Simulation summary

Crystal  Case  Theory  Remark  Bond length F-Hf [Å]  Bond length F-Zr (to the adsorbate) [Å]
F-terminated m-HfO2(-111) (18.3 F nm⁻²)  surface F atom (bonded to Hf, and to Zr of the adsorbate; level with the adsorbate-free surface's top heavy atom) beside intact adsorbed ZrCp(NMe2)3, coverage 0.76 per nm²  r2SCAN+rVV10  the surface is metastable, as it has a lower form; partly dissociated, with a bond stretched by over 18%; a bond of the surface opens  1.97  2.63